Simulation summary

When HfTaB4 (Pmmm) is calculated with HSE06, the energy of formation is -0.91 eV/atom.
When Pd2InAl (P63/mmc) is calculated with mBEEF, the energy of formation is -0.78 eV/atom.